Calculated properties

* ZrMn6GaSn5 (P-6m2), fixed ZrMn6GaPb5 cell: PBEsol+DMFT largest lasting moment of a d shell in the paramagnet 3.455 μB, largest instantaneous moment of a d shell 3.623 μB